{"compound": "Ba2N2H", "space_group": "C2/c", "system": "(001) plane strained biaxially by +2%, remaining dimensions unchanged", "method": "SevenNet-0 (machine-learned potential)", "strain energy [meV atom⁻¹]": 2.898, "average in-plane normal stress (+ tensile, − compressive) [GPa]": 0.956}
{"compound": "CsTiO6I", "space_group": "P312", "system": "-3% biaxial strain in the (0001) plane, other dimensions held", "method": "r2SCAN", "strain energy [meV atom⁻¹]": 23.17, "average in-plane normal stress (+ tensile, − compressive) [GPa]": -7.420}